Computed values

crystal, space group, functional, remark, average electron effective mass [m₀]
monoclinic ClHK₂O, "P2₁/m, no. 11", PBEsol+D3(BJ), -, 0.46
Al2Si2O7, C2/m, r2SCAN+D3(BJ)-ATM, -, 0.43
AgCuIn2Se2S2, P1, AK13, -, 0.18
rhombohedral Ag₂Cl₆CsRh, "R3̄, no. 148", r2SCAN, -, 3.14
orthorhombic BInN₅Sc₃, "Imm2, no. 44", r2SCAN, -, 1.56
tetragonal CuGaMg₂S₄, "I4̄2m, no. 121", LDA, -, 0.20
triclinic Au₂BaHfSSe₃, "P1, no. 1", BEEF-vdW, -, 0.73
tetragonal AgRbTe, "P4/nmm, no. 129", BEEF-vdW, -, 0.15
Cd4S3Te, Cm, N12, -, 0.12
rhombohedral ordered In₀.₄Sc₀.₄Al₀.₂N, "R3m, no. 160", HSE06, -, 0.45
RbCsAu4P2, I-4m2, LDA, doubtful, 0.10
rhombohedral ordered In₀.₅Ga₀.₅AlO₃, "R3m, no. 160", AM05, -, 0.30
monoclinic BaCl₂HgO₂Sn, "Cm, no. 8", PBEsol, -, 0.97
AlScIn2N4, Cmmm, rVV10, -, 0.16
monoclinic NaO₂RbZn, "C2/c, no. 15", PBEsol+D3(BJ), -, 0.31
cubic Ba₂KO₆Re, "Fm3̄m, no. 225", vdW-DF-cx, -, 0.86
RbZnP, P4/nmm, TASK, -, 0.25
tetragonal Cl₅Cs₂ISi, "I4mm, no. 107", AM05, -, 0.63
cubic Cs₂PRb, "Fm3̄m, no. 225", LDA, doubtful: the gap is so narrow that the bands may be inverted, 0.14
monoclinic Cu₃O₆ScY₂, "C2/m, no. 12", PBEsol, doubtful: it relaxed to a cell whose proportions differ from the given one's by over 8%, 0.65
Ba3SiSe2S2O, Cm, LDA, doubtful, 0.70
monoclinic BeMg₃SSeTe₂, "Cm, no. 8", r2SCAN+D3(BJ), -, 0.31
scheelite-type YAsO4, I41/a, AK13, -, 1.18
trigonal AgCl₆GeTl, "P312, no. 149", BLYP, -, 1.54
trigonal O₂SrZn, "P3₁21, no. 152", HSE06, -, 0.37
orthorhombic CdO₂Sr, "Pnma, no. 62", r2SCAN, -, 0.29
orthorhombic ordered Cd₀.₇₅Zn₀.₂₅Te, "Pmm2, no. 25", r2SCAN+rVV10, -, 0.10
rhombohedral ordered Mg₀.₅Cd₀.₅O, "R3m, no. 160", HSE06, -, 0.28
rhombohedral AlGa₆O₁₂Sc, "R3̄, no. 148", LDA, -, 0.28
trigonal F₆GeInLi, "P312, no. 149", PBEsol, -, 0.59
HgPb2Cl4, C2/m, PBEsol, -, 0.29
orthorhombic AuS₂Sb, "Pnma, no. 62", HSE06+D3(BJ), -, 0.50